{"formula": "ScNiCoGe", "sg": "F-43m", "case": "at 15 GPa", "xc": "DFT (LDA)", "density of states within about 0.2 eV of the Fermi level [states/eV per atom]": 0.781, "mean Fermi velocity [10⁵ m/s]": 3.073}
{"formula": "Ti3Cu2Al4", "sg": "C2/m", "xc": "GAM", "density of states within about 0.2 eV of the Fermi level [states/eV per atom]": 0.591}
{"formula": "TaRu8", "sg": "I4/mmm", "xc": "DFT (LDA)", "density of states within about 0.2 eV of the Fermi level [states/eV per atom]": 1.144}
{"formula": "Ti3Co2Cu", "sg": "P4/mmm", "case": "+1.5% shear strain between [001] and [100]", "xc": "DFT (r2SCAN)", "density of states within about 0.2 eV of the Fermi level [states/eV per atom]": 1.160, "energy relative to the unstrained cell [meV/atom]": 0.515, "shear stress [GPa]": 0.840}
{"formula": "YFeB", "sg": "P4/nmm", "case": "at 4 GPa", "xc": "DFT (LDA)", "density of states within about 0.2 eV of the Fermi level [states/eV per atom]": 1.028, "largest spin moment on one atom [μB]": 0.000}
{"formula": "Cr8Ru", "sg": "I4/mmm", "case": "-3% biaxial strain in the (001) plane", "xc": "DFT (r2SCAN)", "density of states within about 0.2 eV of the Fermi level [states/eV per atom]": 0.887, "energy relative to the unstrained cell [meV/atom]": 40.98, "mean in-plane stress, positive in tension [GPa]": -19.70}
{"formula": "Hf2NbC2N", "sg": "Imm2", "xc": "r²SCAN+SOC", "density of states within about 0.2 eV of the Fermi level [states/eV per atom]": 0.275}
{"formula": "Cr6GaGe", "sg": "Pm-3", "xc": "DFT-PBEsol", "density of states within about 0.2 eV of the Fermi level [states/eV per atom]": 0.756}
{"formula": "rock-salt CdO", "case": "on the lattice of CaO", "xc": "AM05", "density of states within about 0.2 eV of the Fermi level [states/eV per atom]": 0.287, "mean Fermi velocity [10⁵ m/s]": 2.179}
{"formula": "Ca6Mg2N", "sg": "Fm-3m", "xc": "DFT-PBEsol", "density of states within about 0.2 eV of the Fermi level [states/eV per atom]": 0.888}
{"formula": "MnCo7", "sg": "P-6m2", "xc": "DFT (r2SCAN)", "density of states within about 0.2 eV of the Fermi level [states/eV per atom]": 0.856, "spin polarisation near the Fermi level [%]": -67.87, "largest spin moment on one atom [μB]": 3.410}
{"formula": "PuRu3B2", "sg": "P6/mmm", "xc": "AM05", "density of states within about 0.2 eV of the Fermi level [states/eV per atom]": 1.384, "spin polarisation near the Fermi level [%]": 62.94, "largest spin moment on one atom [μB]": 4.716}